HgMgI₂ [No. 166], (11-20) slab, d_slab = 8.2 Å
functional: r²SCAN
remark: doubtful: the cells may differ in a second way, such as a distortion that only some of them made, so their differences needn't come from the stated change
surface energy γ: 0.08 J/m²

AuMgBa₂ [No. 160], (11-20) slab, d_slab = 19.0 Å
functional: r²SCAN
workfunction: 2.65 eV

CoPt4Ni4 [I4/mmm]
functional: HSE12
largest on-site spin moment: 2.423 Bohr magnetons

AuCuNi₆Hf₈ [No. 8]
functional: HSE12s
calculated bandgap: 0.00 eV

Zr₂YN₃ [No. 164], (10-10) slab, d_slab = 14.2 Å
functional: LDA
mean density of states in a window of roughly ±0.2 eV centred on E_F: 0.356 states/eV per atom

ZnRhSr, slab model of the (100) surface, ~9 Å thick, indexed on the ordered crystal's axes, outermost Rh replaced by Cu
functional: HSE12s
remark: doubtful
mean density of states in a window of roughly ±0.2 eV centred on E_F: 0.560 states/eV per atom

Zn₂MgS₂Se [No. 44]
functional: r2SCAN+D3(BJ)-ATM
V/N: 21.4 A^3/atom

Ni₉TiSb₂ [No. 123], neutral Sb_Ti, supercell of 48 atoms
functional: r²SCAN
mean density of states in a window of roughly ±0.4 eV centred on E_F: 0.659 states/eV per atom

BaSr5Sn2Te8 [Amm2]
functional: PBEsol0
remark: doubtful: it includes the strain energy of another functional's geometry
mixing energy relative to Ba₃SnTe₄ and Sr₃SnTe₄ in the Pmm2 structure: 1.404 meV/atom

Zn₄AgAu₂ [No. 166], (0001) slab, d_slab = 13.8 Å
functional: HSE06
calculated bandgap: 0.00 eV

Ir₆Ti₂B [No. 225], vanadium at the titanium position, site fraction 1/8
functional: HSE06
mean density of states in a window of roughly ±0.4 eV centred on E_F: 0.333 states/eV per atom

TiSc₄As₅ [No. 87]
functional: r²SCAN
V/N: 19.7 A^3/atom

In2Te4S [C2/m]
functional: r2SCAN+D3(BJ)
remark: doubtful: the cell and its end members may not have kept one structure
mixing energy relative to In₂Te₅ and In₂S₅ in the C2/m structure: 110.8 meV/atom

Ni₁₂Pd₂Ge₇ [No. 174], neutral Va_Ge (site 1 of 3), supercell size: 42 atoms, reference: pure elements
functional: r²SCAN
E_form: 2.56 eV

In₄PdSr [No. 11], Ni_Pd, site fraction 1/4
functional: optB88-vdW
mean density of states in a window of roughly ±0.4 eV centred on E_F: 0.414 states/eV per atom

PdY₅Te₄ [No. 87], (110) slab, d_slab = 13.4 Å
functional: GGA-PBEsol
workfunction: 3.43 eV

SnSc₂Zr [No. 123]
functional: r²SCAN
mean density of states in a window of roughly ±0.4 eV centred on E_F: 1.274 states/eV per atom
G_VRH: 38.36 GPa
polycrystalline Young's modulus (Hill): 99.24 GPa
mixing energy relative to Sc₃Sn and Zr₃Sn in the Pm-3m structure: 10.52 meV/atom
Poisson's ratio ν_H in the Hill approximation: 0.293
isotropic aggregate V_P: 4.871 km s⁻¹

Zn₃Mg₂Se₂Te₃ [No. 160], (11-20) slab, d_slab = 4.3 Å
functional: EV93
ionization energy: 5.16 eV

Pb₇S₂Se₃Te₂ [No. 2], Sb_Se (site 1 of 2), site fraction 1/6
functional: r²SCAN
substitution energy E_sub: 1.98 eV

SnAgFrCl₆ [No. 149]
functional: SOGGA
V/N: 33.9 A^3/atom

tiemannite (HgSe), Sn_Se, 12.5% Sn substitution
functional: HSE06
remark: doubtful: the k-mesh, or the interpolation on it, may be too coarse
total magnetic moment per cell: 0.500 Bohr magnetons
largest on-site spin moment: 0.119 Bohr magnetons

Pb3Cd3S5Se [P1]
functional: DD-RSH-CAM
calculated widest band gap in the vicinity of the Fermi level: 1.621 eV
calculated ε(lowest unoccupied) − ε(highest occupied): 1.621 eV

Hf₂ScBa₃O₉ [No. 164], neutral Va_Hf, supercell size: 30 atoms, reference: pure elements
functional: GGA-PBEsol
E_form: 17.64 eV

In₅Ag, slab model of the (110) surface, around 9 Å in thickness
functional: LDA
remark: doubtful
mean density of states in a window of roughly ±0.2 eV centred on E_F: 0.450 states/eV per atom